DFT results

When Ba10 Bi9 La1 O30 (space group P-1) is calculated with r²SCAN shifted to the HSE06 gap, the static refractive index n(0) is 2.58, the electronic contribution to the dielectric constant is 6.66, the real refractive index (589 nm) is 2.62, the birefringence in the long-wavelength limit is 0.071, the birefringence at 589 nm is 0.513 and the lowest photon energy with direct absorption coefficient α_dir ≥ 1 μm⁻¹ is 1.56 eV.